Simulation summary

## Bi2OS2 (space group P4/nmm), sheet, 1 layer
DFT (LDA) results
ionization energy: 5.3 eV

## ScCu2AlO4 (space group P-3m1), (11-20) surface, 7.5 Å film
DFT (LDA) results
ionization energy: 4.5 eV

## SnGeSb2Te5 (space group Cm), (010) surface, 6.1 Å film
DFT-PBEsol results
ionization energy: 4.4 eV

## CaSiGe (space group #160), (11-20) face, thickness t = 9.7 Å
DFT (LDA) results
ionization energy: 3.4 eV

## Sb4Se3Te3 (space group #8), nanosheet, 1-layer slab
r2SCAN+D3(BJ) results
remark: doubtful
ionization energy: 5.3 eV

## CuAgS (space group #63), (010) face, thickness t = 6.7 Å
DFT-PBEsol results
ionization energy: 4.9 eV

## Al2Ga3Sb5 (space group #160), (11-20) face, thickness t = 8.8 Å
DFT (LDA) results
ionization energy: 4.8 eV

## 2H-SnS2, nanosheet, 1-layer slab
PBE0@PBE results
ionization energy: 7.7 eV
experimental value: SnS2 (P-3m1): ionisation energy = 6.54 eV

## Sb3GaSe3STe2, nanosheet
DFT (LDA) results
remark: doubtful
ionization energy: 5.1 eV

## Al3PAsSb (space group #44), (010) face, thickness t = 4.1 Å
DFT-PBE results
ionization energy: 5.0 eV

## cristobalite-type AlPO4 (space group #82), (100) face, thickness t = 10.2 Å
DFT-PBE results
ionization energy: 8.4 eV

## orthorhombic tridymite (SiO2) (space group #20), (110) face, thickness t = 13.1 Å
DFT (LDA) results
ionization energy: 6.4 eV
experimental value: SiO2 (amorphous): ionisation energy = 9.4 eV

## wurtzite CdS (space group P63mc), (10-10) surface, 18.1 Å film
vdW-DF2 results
ionization energy: 6.2 eV
experimental value: CdS (P63mc): ionisation energy = 7.21 eV

## Zr2HfSe6 (space group #12), nanosheet, 2-layer-thick film
DFT (LDA) results
ionization energy: 5.7 eV

## SiGe (space group #15), (001) face, slab thickness 11.1 Å, H-passivated
DFT (LDA) results
ionization energy: 4.9 eV

## Hg2Cd2SeTe3 (space group #160), (11-20) face, thickness t = 11.6 Å
DFT-PBE results
ionization energy: 5.2 eV

## β-Ga2O3 (space group C2/m), (100) surface, 17.9 Å film
PBE+D4 results
ionization energy: 7.0 eV

## diamond cubic Si (space group Fd-3m), (001) surface, 12.2 Å film, hydrogen-capped
DFT-r2SCAN results
ionization energy: 5.1 eV

## SnGe (space group P63mc), (11-20) surface, 8.6 Å film, hydrogen-capped
PW91 results
ionization energy: 4.7 eV

## GeBi2Te4 (space group R-3m), sheet, 2 layers
PW91 results
ionization energy: 4.2 eV

## Al2Ga3P5 (space group #160), (11-20) face, thickness t = 3.9 Å
HSE06+D3(BJ) results
ionization energy: 6.3 eV

## AgInTe2 (space group I-42d), (110) surface, 7.0 Å film
DFT-PBEsol results
ionization energy: 5.3 eV

## Ga3PAs2 (space group #44), (010) face, thickness t = 5.9 Å
HSE06@PBE results
ionization energy: 5.5 eV

## TiZrSr2O6 (space group #87), (100) face, thickness t = 5.7 Å
DFT-PBE results
ionization energy: 5.4 eV